DFT results

* Hf6S10TeSe, isolated sheet: hybrid DFT (HSE06) (remark: doubtful: it includes the strain energy of another functional's geometry) energy of mixing from Hf3S5Se and Hf3S5Te as such sheets -1.040 meV/atom